Calculated properties

r2SCAN predicts that the α-Ga<sub>2</sub>O<sub>3</sub>(0001)/CoGa<sub>3</sub> interface has a specific interfacial energy of 1.08 J m-2.
r2SCAN gives NbO on BeTe(110) a specific interfacial energy of -0.94 J m-2.
r2SCAN predicts that Ni3B on 3C-SiC(001) has a specific interfacial energy of 1.56 J m-2.
r2SCAN predicts that the H-terminated diamond(001)/PtGe<sub>2</sub> interface has a specific interfacial energy of 1.56 J m-2.
r2SCAN gives the AlGaAs<sub>2</sub>(110)/Ir<sub>2</sub>Si interface a specific interfacial energy of 1.12 J m-2.
r2SCAN gives the AlN(000-1)/Sm interface a specific interfacial energy of 0.23 J m-2.
r2SCAN predicts that the Si(110)/NiSi interface, with Cl segregation has a specific interfacial energy of 1.08 J m-2.
r2SCAN predicts that the 3C-SiC(110)/YAu interface has a specific interfacial energy of 1.83 J m-2.
r2SCAN gives the β-Ga<sub>2</sub>O<sub>3</sub>(100)/TaAl<sub>3</sub> interface a specific interfacial energy of -2.63 J m-2.
r2SCAN gives Mg2Cu on AlGaN2(0001) a specific interfacial energy of 0.21 J m-2.
r2SCAN gives the Ge(001)/Zr<sub>2</sub>Ag interface a specific interfacial energy of -0.93 J m-2.
r2SCAN predicts that the F-terminated diamond(111)/NbCr<sub>2</sub> interface has a specific interfacial energy of -2.94 J m-2.
r2SCAN predicts that the Si(110)/TaSi<sub>2</sub> interface, with Ca segregation has a specific interfacial energy of 1.35 J m-2.
r2SCAN gives the GaAs(001)/AuSn interface a specific interfacial energy of 0.72 J m-2.
r2SCAN predicts that the AlN(10-10)/VRh<sub>3</sub> interface has a specific interfacial energy of 2.33 J m-2.
r2SCAN predicts that the InP(110)/IrSn interface has a specific interfacial energy of 0.75 J m-2.
r2SCAN predicts that the Si(111)/Hf<sub>3</sub>Si<sub>2</sub> interface, with Se segregation has a specific interfacial energy of 0.81 J m-2.
r2SCAN gives TiPdGe on Si(110) a specific interfacial energy of 0.55 J m-2.
r2SCAN predicts that Mo2S3 on β-Ga2O3(100) has a specific interfacial energy of 0.50 J m-2.
r2SCAN gives the AlAs(001)/NbGe<sub>2</sub> interface a specific interfacial energy of 1.25 J m-2.
r2SCAN gives the β-Ga<sub>2</sub>O<sub>3</sub>(001)/NbIr interface a specific interfacial energy of 0.02 J m-2.
r2SCAN predicts that the AlN(0001)/Ni<sub>2</sub>Ga<sub>3</sub> interface has a specific interfacial energy of 2.31 J m-2.
r2SCAN predicts that Cr3Ge on O-terminated diamond(111) has a specific interfacial energy of -3.73 J m-2.
r2SCAN predicts that NiSi on Si(110), with segregated Au has a specific interfacial energy of 1.21 J m-2.